Computed values

With r²SCAN, we obtain for hexagonal In$_{5}$Sr [#191] a spread of the superconducting gap over the Fermi surface in r2SCAN of 23 %, a coherence length without defects in r2SCAN of 101 nm, a London penetration depth without defects in r2SCAN of 51 nm, a product of λ and the phonons' mean square energy in r2SCAN of 59 meV² and a logarithmic mean energy of the phonons that couple in r2SCAN of 5.0 meV. With r2SCAN+U, we obtain for BaSrCu4V4O16 [I-42d] a shear modulus of 30 GPa and a Young's modulus of 79 GPa. With HSE, we obtain for Na2Ni3O5 [P-1] a largest atomic moment of 1.65 μB, a magnetisation of 0.00 T and a lead of parallel spins over the best other order of -30 meV per magnetic atom. Calculations on AgAl3As2Te2 [P-4m2] with r2SCAN+rVV10 yield an energy of formation of -0.47 eV per atom. Calculations on trigonal CdMg$_{4}$Se$_{5}$ [#156] with r2SCAN+rVV10 yield a bulk modulus of 51 GPa. Calculations on La4Ti2SnO12 [R-3] with DD-RSH-CAM with spin-orbit coupling yield a computed band gap of 6.35 eV. With r²SCAN, we obtain for a (01$\bar{1}$5) slab of rhombohedral NbTaLi$_{2}$O$_{6}$ [#146] a surface energy of 1.25 J/m². With DD-r2SCANH with spin-orbit coupling, we obtain for monoclinic GaMg$_{2}$SbN$_{4}$ [#7] an excess of the least direct gap over the band gap by DD-r2SCANH of 0.00 eV. With r2SCAN's bands fitted to HSE06's (with spin-orbit coupling), we obtain for AgMg2GaSe4 [I-42m] a band gap of the bands used, in HSE06 with spin-orbit coupling of 2.42 eV. Calculations on kesterite SnZnAg$_{2}$Te$_{4}$ with r2SCAN+rVV10 yield a net moment of 0.00 μB per atom. With r²SCAN, we obtain for tetragonal Ga$_{3}$Ta$_{5}$ [#140] a shear modulus of 94 GPa and a Young's modulus of 242 GPa. With r2SCAN+rVV10, we obtain for CuMg2AlSe4 [I-42m] a shear modulus of 22 GPa and a Young's modulus of 58 GPa. With r²SCAN, we obtain for Mn12Os17 [I-43m] an energy of formation of 0.10 eV per atom. With r2SCAN+rVV10, we obtain for orthorhombic MgRa$_{2}$O$_{3}$ [#71] a density of 7.70 g/cm³, an energy above competing phases of 200 meV/atom and a cohesive energy of 4.81 eV/atom. With r2SCAN+rVV10, we obtain for a (010) slab of orthorhombic Zr$_{4}$N [#64] a surface energy of 1.91 J/m². Calculations on Tl4As2S5 [Cm] (start: r²SCAN) with GW (G0W0 from r2SCAN) yield a computed band gap of 1.82 eV. Calculations on tetragonal Cu$_{4}$Pd$_{8}$La [#139] with r²SCAN yield a density of 10.44 g/cm³, an energy above competing phases of -2 meV/atom, a cohesive energy of 4.37 eV/atom and a states at Fermi level of 0.37 per eV per atom. With r2SCAN+rVV10, we obtain for In2AlSb3 [I-4m2] an energy of formation of -0.21 eV per atom. With r²SCAN, we obtain for monoclinic Ni$_{5}$Li [#12] a shear modulus of 82 GPa and a Young's modulus of 212 GPa. Calculations on orthorhombic TlTi$_{5}$ [#65] with r²SCAN yield a density of 6.78 g/cm³, an energy above competing phases of 8 meV/atom, a cohesive energy of 4.29 eV/atom and a states at Fermi level of 0.79 per eV per atom. Calculations on tetragonal GaHg$_{2}$CuS$_{4}$ [#121] with Slack's formula on r2SCAN's elastic constants yield a lattice thermal conductivity at 300 K by Slack's formula of 1.4 W/(m K). Calculations on a (11$\bar{2}$1) slab of hexagonal Zn$_{6}$Nd$_{2}$Ge$_{3}$ [#189] with r²SCAN yield a surface energy of 1.00 J/m². With rev-vdW-DF2, we obtain for rhombohedral germanium telluride an energy of formation of -0.10 eV per atom. In the lab, it shows a formation enthalpy of -33.5 kJ/mol. With DD-r2SCANH with spin-orbit coupling, we obtain for monoclinic ZrNa$_{2}$S$_{3}$ [#12] a computed band gap of 3.20 eV.